Calculated properties

When Ta3SiC4 [P-43m] (+2% uniaxial strain along [001]) is calculated with CHGNet 0.3.0 (machine-learned potential), the energy relative to the unstrained structure is 0.810 meV per atom and the σ (uniaxial, tension positive) is 1.250 GPa.